Calculated properties

TiCoGe [P6_3mc], (10-10) facet, 13.7 Å film; DFT-PBEsol; surface energy 2.59 J/m2
Hf2TaMoSi2 [Pmn21], (100) surface, 5.3 Å film; r2SCAN+SOC (remark: doubtful: it includes the strain energy of another functional's geometry); surface energy 2.87 J/m2
GeSc2Te4 [I-4m2], (100) facet, 8.7 Å film; rSCAN (remark: doubtful: it includes the strain energy of another functional's geometry); surface energy 0.29 J/m2
Pt6Ni5Zn [Immm], (001) facet, 17.2 Å film; DFT-PBEsol; surface energy 2.44 J/m2
Ni5Cu6 [C2/m], (100) surface, 12.2 Å film; MS-PBEl (remark: doubtful: it includes the strain energy of another functional's geometry); surface energy 2.45 J/m2
Zr4AuIn3 [P4/mmm], (110) surface, 6.6 Å film; DFT-PBEsol; surface energy 1.48 J/m2
CrCoPt2 [I4/mmm], (100) facet, 5.6 Å film; optPBE-vdW (remark: not the ground state); surface energy 2.35 J/m2
Rh2B [Pnnm], (001) surface, 6.3 Å film; HISS+SOC (remark: doubtful: it includes the strain energy of another functional's geometry); surface energy 2.71 J/m2
Sn2Ge3SeTe4 [R3m], (11-20) facet, 8.7 Å film; DFT-PBEsol; surface energy 0.32 J/m2
VCr2Pt8 [Immm], (001) facet, 5.8 Å film; DFT-r2SCAN; surface energy 2.01 J/m2
NbW2Mo3 [Cmmm], (010) facet, 9.5 Å film; PET-OMAD-S (machine-learned potential); surface energy 4.01 J/m2
YVGe [P4/nmm], (100) facet, 7.7 Å film; SevenNet-l3i5 (machine-learned potential); surface energy 1.39 J/m2